Computed values

crystal, space group, case, functional, density of states within about 0.4 eV of the Fermi level [states/eV per atom]
ordered HfSe1.5Te0.5, "C2/m, monoclinic", "Sb_Te center, substituted fraction x = 1/4", r2SCAN+D3(BJ), 0.160
NbVMo6 intermetallic, "P4/mmm, tetragonal", "W_Mo center (site 2 of 3), substituted fraction x = 1/24", vdW-DF-cx, 0.554